Computed values

Q: What does r²SCAN give for a regular Si-Si bond with added H and Cl near the interface of Si4O5N2 on Si(001) (1.0 angstroms inside the silicon from interface 1) (remark: one site in one model; the defect moves or rebonds away from this site; not checked against measurements)?
A: The passivation reaction energy (negative if exothermic) exchanging atoms with H2 molecules and Cl2 molecules (Fermi level at mid-gap of Si) is -1.33 eV and the passivation reaction energy (negative if exothermic) from HCl (Fermi level at mid-gap of Si) is -0.36 eV.